{"compound": "Nb2CoB2H", "space_group": "P4/mbm, tetragonal", "method": "r²SCAN", "ρ_calc [g/cm³]": 7.71, "energy above the convex hull of competing phases [meV atom⁻¹]": 21, "crystal binding energy relative to isolated atoms [eV atom⁻¹]": 5.93, "density of states at the Fermi level [per eV per atom]": 0.34}
{"compound": "Ta3VCoOs3", "space_group": "R-3m, rhombohedral", "method": "r²SCAN", "magnetic moment [μB/atom]": 0.00}
{"compound": "Cu2VO3(PO4)", "space_group": "Cm", "method": "r²SCAN", "ρ_calc [g/cm³]": 4.04, "crystal binding energy relative to isolated atoms [eV atom⁻¹]": 5.09}
{"compound": "EuB3O6", "space_group": "R3, rhombohedral", "method": "r²SCAN", "ρ_calc [g/cm³]": 5.57, "energy above the convex hull of competing phases [meV atom⁻¹]": 52, "crystal binding energy relative to isolated atoms [eV atom⁻¹]": 6.53}